Computed values

With HSE06 hybrid DFT, we obtain for MoBrCl3 in C2/m a calculated band gap of 0.97 eV.
With HSE06 hybrid DFT, we obtain for a (001) slab of Sc2MoO6 in P42/mnm (slab thickness = 18.5 Å) a calculated band gap of 3.10 eV.
With r2SCAN meta-GGA, we obtain for the (110) surface of Ti3Pt5 in P4/mmm (7.0 Å film) a calculated band gap of 0.00 eV.
With DFT (PBEsol), we obtain for MnBi2FeO6 in R-3 a calculated band gap of 0.00 eV.
With HISS, we obtain for the (101) surface of KGaPo2 in I4/mcm (11.0 Å film) a calculated band gap of 1.78 eV.
With DFT (PBEsol), we obtain for Y3PSb2 in I4/mmm a calculated band gap of 0.00 eV.
Calculations on the (110) surface of IrGe2 in Fm-3m (8.4 Å film) with HSE06 hybrid DFT yield a calculated band gap of 0.00 eV.
With r2SCAN meta-GGA, we obtain for a (110) slab of Ni3In4 in C2/m (slab thickness = 7.8 Å) a calculated band gap of 0.00 eV.